First-principles data

compound, system, method, remark, "removal energy (at the easiest site found, with any ligands taken from the surface) [eV]"
"fluorinated bixbyite In2O3(111), with 3.4 bridging F per nm², after adsorbing 2.3 HF per nm²", "removal of one surface atom as InF3(g), 1.78 nm² cell", rev-vdW-DF2//r2SCAN+rVV10, "not checked against measurements; a rebuilt layer, which a real surface needn't reach; an upper bound", 4.00
"bare Mo(100) following chlorine adsorption, 7.6 × 10¹⁴ cm⁻² Cl added", "removal of one surface atom as MoCl4(g), surface area of 0.79 nm² per cell", r2SCAN+rVV10, not checked against measurements; an upper bound; r2SCAN+rVV10's magnetism here may be an artefact, 8.58
"Si0.5Ge0.5(100), with OH on each dimer's Si and H on its Ge, on alternate sides of the row, after replacing 1.6 OH per nm² by Cl", "removal of one surface atom as SiCl(g), surface area of 1.23 nm² per cell", rev-vdW-DF2//r2SCAN+rVV10, not checked against measurements; an upper bound; one random arrangement of the alloy, 5.52
"hydroxylated β-Ga2O3(010), with 5.8 terminal OH and 5.8 bridging OH per nm², after adsorbing 4.4 HF per nm²", "removal of one surface atom as GaF3(g), 1.37 nm² cell", RPBE//r2SCAN+rVV10, not checked against measurements; an upper bound, 3.68
"Si(111), with one H on each top Si atom, after adsorbing 2.6 HCl per nm²", "removal of one surface atom as SiCl2(g), 1.15 nm² cell", rev-vdW-DF2//r2SCAN+rVV10, "not checked against measurements; a rebuilt layer, which a real surface needn't reach; an upper bound", 1.72
"bare Al(100) following oxygen adsorption, 3.1 × 10¹⁴ cm⁻² O added", "removal of one surface atom as AlO(g), surface area of 1.27 nm² per cell", rev-vdW-DF2//r2SCAN+rVV10, "not checked against measurements; a rebuilt layer, which a real surface needn't reach; an upper bound", 5.87
fully Si–OH terminated 4H-SiC(0001) (one OH per top Si) after Cl replaces 1.0 × 10¹⁴ OH per cm², "removal of one surface atom as SiCl(g), surface area of 0.98 nm² per cell", rev-vdW-DF2//r2SCAN+rVV10, not checked against measurements; an upper bound; on the hexagonally stacked one of this polytype's two terraces; the starting surface has a lower form, 9.08
"F adsorbed on clean Ge(100)-p(2×2) with tilted dimers, 7.8 atoms/nm²", "removal of one surface atom as GeF2(g), surface area of 1.28 nm² per cell", RPBE//r2SCAN+rVV10, "not checked against measurements; a rebuilt layer, which a real surface needn't reach; an upper bound", 0.52